Calculated properties

[PBE+U] Ba2SrHfTi2O9 in Cmmm (remark: doubtful: it includes the strain energy of another functional's geometry): mixing energy relative to Ba2SrTi3O9 and Ba2SrHf3O9 in the Cmmm structure = 4.193 meV/atom
[MACE-MPA-0 (machine-learned potential)] Ba2SrHf2TiO9 in Cmmm, #65 (remark: doubtful: the cell and its end members may not have kept one structure): mixing energy relative to Ba2SrTi3O9 and Ba2SrHf3O9 in the Cmmm structure = 5.042 meV/atom